| Compound | Space group | System | Method | Remark | Isotropic ¹⁴N hyperfine coupling a [MHz] | Axial ¹⁴N hyperfine coupling b (A∥ = a + 2b) [MHz] | Quadrupole coupling eQVzz/h of ¹⁴N [MHz] | Net spin on the atom (in its Voronoi cell) [electrons] |
|---|---|---|---|---|---|---|---|---|
| wurtzite AlN | P63mc | Ge on Al's site next to Si on Al's site, charge -1, spin 1/2, about Cs symmetry, nucleus: N with 3 Al at 1.83 to 1.87 Å and 1 Ge at 2.03 Å, 2.03 Å from the atom with the most spin, mean of 2 alike | DD-PBE0 on HSE06 geometries | this charge is never the stable one | 5.60 | 2.07 | 0.96 | 0.043 |